First-principles data

Compound & Symmetry & Case & Theory & Remark & Result \\
\hline
tetragonal Tb2BiO2 & I4/mmm, no. 139 & (100) surface plane, thickness t = 7.7 Å & GGA-PBEsol & - & theoretical bandgap energy 0.00 eV \\
MgCdZnTe3 & - & (010)-oriented film, slab thickness of about 9 Å, surface indexed in the ordered cell & HISS & - & VBM depth below vacuum 6.25 eV \\
monoclinic Mn3Pt5 & P2/m, no. 10 & neutral platinum vacancy (V(Pt)) (site 4 of 4), supercell size: 32 atoms, chemical potential limit: Mn-rich & r2SCAN meta-GGA & - & E_f 0.93 eV \\
rhombohedral TlAsTe2 & R3m, no. 160 & neutral tellurium vacancy (V(Te)) (site 2 of 2), relative to the pure elements, supercell of 28 atoms & TM & doubtful: it includes the strain energy of another functional's geometry & E_f 1.83 eV \\
tetragonal Sr2Pd2Ag & P4/mbm, no. 127 & - & HSE06 hybrid DFT & doubtful: it includes the strain energy of another functional's geometry & formation energy from the elements -0.54 eV atom⁻¹ \\
triclinic Mo3VS3Te5 & P1, no. 1 & tantalum at the molybdenum position (Ta(Mo)) (site 1 of 3), 1-in-6 replacement & optB88-vdW & - & D(E) averaged from about 0.4 eV below to about 0.4 eV above EF 0.475 states/eV per atom \\
orthorhombic Cs2CdS2 & Ibam, no. 72 & chlorine at the sulfur position (Cl(S)), 1-in-12 replacement & GGA-PBEsol & - & total spin moment ms of the cell 1 μB; largest local spin magnetic moment μ_spin 0.173 μB \\
ZnTe & P6422 & Co substituting for Zn, 1 in 12 & mBEEF & - & total spin moment ms of the cell 3 μB; largest local spin magnetic moment μ_spin 2.337 μB \\
tetragonal HfTiNiSi2 & I-4m2, no. 119 & (100) surface plane, thickness t = 3.8 Å & r2SCAN meta-GGA & - & VBM depth below vacuum 3.41 eV \\
orthorhombic ScTe3 & Cmcm, no. 63 & - & TASK & - & D(E) averaged from about 0.2 eV below to about 0.2 eV above EF 0.179 states/eV per atom \\
tetragonal AgCu3 & P4/nmm, no. 129 & (100) surface plane, thickness t = 8.2 Å & PET-OMAD-S (machine-learned potential) & - & surface formation energy 1.63 J/m² \\
hexagonal Sc4InSnC2 & P-6m2, no. 187 & (11-20) surface plane, thickness t = 5.0 Å & r2SCAN meta-GGA & - & work function Φ 3.33 eV \\